{"compound": "IrLaNSi", "space_group": "P4/nmm", "system": "substitutional Sb impurity at the Ir site (SbIr), 1 in 8", "method": "r²SCAN+rVV10", "density of states within about 0.4 eV of the Fermi level [states/eV per atom]": 0.302}
{"compound": "Sc₄AgZn intermetallic", "space_group": "P4/mmm", "method": "LDA", "density of states within about 0.4 eV of the Fermi level [states/eV per atom]": 1.401}